DFT results

At the LDA level, the neutral V_C defect (site 2 of 3) in Ta₃Nb₂C₅ (C2/m) (cell size N_atoms = 30) shows an average nearest-neighbor outward relaxation at the defect site of 0.077 Å and a maximum host-atom displacement of 0.091 Å.
At the PBEsol level, the neutral Si_N defect (next to 3 Si and 1 Zn) in ZnSiN₂ (R3m) (cell size N_atoms = 28) shows an average nearest-neighbor outward relaxation at the defect site of 0.239 Å and a maximum host-atom displacement of 0.380 Å.
According to PBEsol, the neutral Al_In defect in InAlO₃ (C2/m) (cell size N_atoms = 30) has an average nearest-neighbor outward relaxation at the defect site of -0.179 Å and a maximum host-atom displacement of 0.243 Å.
According to PBEsol, a neutral vanadium-on-silicon antisite defect (next to 1 Co and 3 Ni) in V₂CoNiSi₂ (R3m) (cell size N_atoms = 24) has an average nearest-neighbor outward relaxation at the defect site of 0.083 Å and a maximum host-atom displacement of 0.113 Å.
According to r2SCAN, a neutral P vacancy (site 2 of 2) in MgSiP2O8 (Amm2) (24-atom cell) has an average nearest-neighbor outward relaxation at the defect site of -0.055 Å and a maximum host-atom displacement of 0.431 Å.
According to PBEsol, the neutral V_Ni defect (next to 4 Co and 8 Ni) in MnCoNi₆ (P4/mmm) (cell size N_atoms = 32) has an average nearest-neighbor outward relaxation at the defect site of -0.034 Å and a maximum host-atom displacement of 0.037 Å.
According to PBEsol, the neutral V_Ir defect in rutile-type IrO₂ (biaxial ε∥ = +0.75% on (001), 24 atoms/cell) has an average nearest-neighbor outward relaxation at the defect site of 0.101 Å and a maximum host-atom displacement of 0.136 Å.
At the r2SCAN level, the neutral V_Na defect in NaZnAs (P4/nmm) (cell size N_atoms = 24) shows an average nearest-neighbor outward relaxation at the defect site of -0.045 Å and a maximum host-atom displacement of 0.100 Å.
According to r2SCAN+rVV10, the neutral V_N defect in CoC₂N₂S₂ (C2/m) (cell size N_atoms = 28) has an average nearest-neighbor outward relaxation at the defect site of -0.958 Å and a maximum host-atom displacement of 1.058 Å.
At the PBEsol level, the neutral V_Ga defect in Ga₂AlAs₃ (Imm2) (cell size N_atoms = 30) shows an average nearest-neighbor outward relaxation at the defect site of -0.277 Å and a maximum host-atom displacement of 0.313 Å.
According to PBEsol, the neutral V_Ga defect in AgCuGa₂O₄ (P-6m2) (cell size N_atoms = 32) has an average nearest-neighbor outward relaxation at the defect site of 0.131 Å and a maximum host-atom displacement of 0.166 Å.
According to PBEsol, the neutral V_Al defect (site 2 of 2) in InGa₂Al₂N₅ (Cm) (cell size N_atoms = 30) has an average nearest-neighbor outward relaxation at the defect site of 0.245 Å and a maximum host-atom displacement of 0.283 Å.
According to r2SCAN, the neutral Nb_Ta defect in TaNbN₂ (P-6m2) (cell size N_atoms = 48) has an average nearest-neighbor outward relaxation at the defect site of 0.015 Å and a maximum host-atom displacement of 0.017 Å.
According to PBEsol, the neutral V_O defect (site 2 of 4) in Mg₃ZnO₄ (Pm) (cell size N_atoms = 32) has an average nearest-neighbor outward relaxation at the defect site of -0.051 Å and a maximum host-atom displacement of 0.294 Å.
According to PBEsol, the neutral Cd_Mg defect in MgCd₂ZnO₄ (P3m1) (cell size N_atoms = 32) has an average nearest-neighbor outward relaxation at the defect site of 0.158 Å and a maximum host-atom displacement of 0.175 Å.
According to PBEsol, the neutral V_Al defect in famatinite-type Ga₃AlAs₄ (cell size N_atoms = 40) has an average nearest-neighbor outward relaxation at the defect site of -0.311 Å and a maximum host-atom displacement of 0.311 Å.
According to PBE+D3(BJ), the neutral Se_Ga defect (site 2 of 2) in 3R-GaSe (cell size N_atoms = 28) has an average nearest-neighbor outward relaxation at the defect site of 0.208 Å and a maximum host-atom displacement of 0.254 Å.
At the PBE level, a neutral Sn-on-Hf antisite (8-fold site) in Hf2SnSiO8 (I-4m2) (24-atom cell) shows an average nearest-neighbor outward relaxation at the defect site of 0.018 Å and a maximum host-atom displacement of 0.070 Å.
According to r2SCAN+D3(BJ), the neutral V_Te defect (site 2 of 6) in BiSb₃Te₆ (Cm) (cell size N_atoms = 30) has an average nearest-neighbor outward relaxation at the defect site of -0.089 Å and a maximum host-atom displacement of 0.355 Å.
At the PBE level, the neutral Cu_In defect in Cu₂InAlO₄ (P-3m1) (cell size N_atoms = 32) shows an average nearest-neighbor outward relaxation at the defect site of -0.070 Å and a maximum host-atom displacement of 0.071 Å.
At the PBEsol level, the neutral Co_Al defect (next to 8 Al and 6 Co) in Co₇Al₉ (Pm-3m) (cell size N_atoms = 32) shows an average nearest-neighbor outward relaxation at the defect site of -0.044 Å and a maximum host-atom displacement of 0.106 Å.
According to PBEsol, the neutral V_Sn defect (site 1 of 6) in SiSn (P1) (cell size N_atoms = 24) has an average nearest-neighbor outward relaxation at the defect site of -0.659 Å and a maximum host-atom displacement of 2.439 Å.
According to PBEsol, the neutral Ga_P defect (site 1 of 3) in Ga₅AlP₃As₃ (Pmm2) (cell size N_atoms = 24) has an average nearest-neighbor outward relaxation at the defect site of 0.074 Å and a maximum host-atom displacement of 0.076 Å.
According to PBEsol, a neutral Li-on-W antisite in Li2ZrWO6 (R3) (40-atom cell) has an average nearest-neighbor outward relaxation at the defect site of 0.171 Å and a maximum host-atom displacement of 0.322 Å.